Calculated properties

At the AM05 level, the (10-10) facet of 2H-aluminum phosphide (6.7 Å thick film) (remark: doubtful: it includes the strain energy of another functional's geometry) shows a surface energy of 0.77 J/m². According to PBE, the (11-20) facet of CaFI (space group No. 194) (5.5 Å thick film) has a surface energy of 0.11 J/m². According to MACE-MPA-0 (machine-learned potential), the (0 0 1) facet of intermetallic Ta2V (space group No. 69) (13.3 Å thick film) has a surface energy of 2.30 J/m². At the PET-OMAD-S (machine-learned potential) level, the (11-20) facet of ZrWC2 (zirconium tungsten carbide) (space group No. 187) (7.6 Å thick film) shows a surface energy of 2.68 J/m². According to MEAM (force field), the (10-10) facet of intermetallic CoPd (space group No. 164) (9.1 Å thick film) has a surface energy of 1.77 J/m². According to PBE, the (001) surface of GeTi2O6 (space group C2) (5.9 Å film) (remark: doubtful: it includes the strain energy of another functional's geometry) has a surface energy of 1.44 J/m². At the CHGNet 0.3.0+D3(BJ) (machine-learned potential) level, the (1 0 0) facet of tetragonal strontium nickel tungstate (8.4 Å thick film) (remark: not the ground state) shows a surface energy of 1.40 J/m². According to PBE, the (11-20) facet of 15R-zinc sulphide (space group No. 160) (5.8 Å thick film) has a surface energy of 0.43 J/m². At the PBEsol level, the (0 1 0) facet of Cs2HfS3 (cesium hafnium sulfide) (space group No. 11) (3.9 Å thick film) shows a surface energy of 0.15 J/m². According to SevenNet-l3i5 (machine-learned potential), the (11-20) surface of FePt2Ni4 (space group R-3m) (4.0 Å film) has a surface energy of 1.80 J/m². At the PBEsol+D3 level, the (1 1 0) facet of zinc-blende gallium phosphide (5.8 Å thick film) shows a surface energy of 1.09 J/m². In experiments on it, the surface energy is 1.9 J/m² (zinc-blende, (110) face). According to PBE, the (11-20) facet of ordered Hg0.8Zn0.2S (space group No. 160) (4.2 Å thick film) has a surface energy of 0.12 J/m².